Compound, Space group, Case, Theory, Remark, Defect formation energy [eV]
CSi3, P3m1, "neutral Si vacancy (next to 3 C), 36-atom cell, C-rich", PET-OMat-S (machine-learned potential), -, 2.42
Zn2SSe, R3m, "V(Zn) (q = 0) center (next to 3 S and 1 Se), 28 atoms per supercell, pure elements as reference", PBE+D4, doubtful: it includes the strain energy of another functional's geometry, 3.58
MgZnO2, P3m1, "V(O) (q = 0) center (site 6 of 6), 36 atoms per supercell, pure elements as reference", PBE, -, 4.26
HfWS2Se2, P3m1, "V(Se) (q = 0) center (next to 3 Hf), 24 atoms per supercell, pure elements as reference", rev-vdW-DF2, -, 2.15
InScS3, P63/mmc, "neutral Sc vacancy, 30-atom cell, from the pure elements", SevenNet-0 (machine-learned potential), -, 6.66
2H-SiC, P63mc, "neutral C-on-Si antisite, 36-atom cell, Si-rich", PET-OMat-S (machine-learned potential), -, 3.98
gallium monophosphide (GaP), -, "H(i) (q = 0) center, Ga-rich case, periodic cell with 32 atoms", PBEsol, -, 1.94
AlP, I-4m2, "neutral H interstitial, under -2% of biaxial strain in the (001) plane, 32-atom cell, Al-rich", PBE+rVV10L, doubtful: it includes the strain energy of another functional's geometry, 2.01
In2AlNP2, P3m1, "neutral Al vacancy, 24-atom cell, from the pure elements", PBEsol, doubtful, 2.47
Mo2S3Se, P3m1, "V(Se) (q = 0) center, 24 atoms per supercell, pure elements as reference", LDA, -, 2.72
MgCdZnTe3, P3m1, "Cd(Te) (q = 0) center (next to 3 Mg and 1 Zn), 24 atoms per supercell, pure elements as reference", PBE, -, 3.74
RhPtCo3Al10, Pm, "V(Al) (q = 0) center (site 6 of 10), 30 atoms per supercell, pure elements as reference", r2SCAN, doubtful: it includes the strain energy of another functional's geometry, 2.02